Simulation summary

DFT-HSE06 gives stannite copper cadmium tin selenide a calculated electronic band gap of 0.61 eV. Experimentally, Cu2CdSnSe4 (I-42m) has a band gap of 0.9 eV.
DFT-PBE predicts that LaAuAs (space group P6₃/mmc) has a calculated electronic band gap of 0.00 eV.
DFT-HSE06 gives tungsten(IV) telluride (space group P6₃mc) a calculated electronic band gap of 1.43 eV. Experiment gives WTe2 (1T') a band gap of 0.06 eV (monolayer, film, epitaxial, approximate, spin-orbit gap, STS and ARPES).
r2SCAN+rVV10 predicts that Rb2Na3IO6 (space group C2/m) has a calculated electronic band gap of 2.88 eV.
G0W0 with spin-orbit coupling predicts that LuSbO₄ (space group I4₁/a) has a calculated electronic band gap of 4.69 eV.
DFT-r2SCAN predicts that Gd₂NH₃ (space group P-3m1) has a calculated electronic band gap of 0.00 eV.
DFT-HSE06 predicts that terbium orthoniobate (space group C2/m) (remark: 4f levels left out) has a calculated electronic band gap of 3.24 eV.
r2SCAN+U gives Cs₄Mo₂O₇(O₂) (space group P1) (spin polarisation off) a calculated electronic band gap of 2.32 eV.
DFT-r2SCAN gives NdSBr (space group P2₁/c) (remark: 4f levels left out) a calculated electronic band gap of 3.00 eV.
PBE0 predicts that K2ThF6 (space group P-62m) has a calculated electronic band gap of 9.65 eV.
DFT-HSE06 gives Zr₃N₂Se₂I₂ (space group P-3m1) a calculated electronic band gap of 0.78 eV.
DFT-r2SCAN gives Nb₄AlC₃ MAX phase a calculated electronic band gap of 0.00 eV. Experimentally, Nb4AlC3 (P63/mmc) has a band gap of 0 eV (Ti4AlN3 type, metallic, no gap).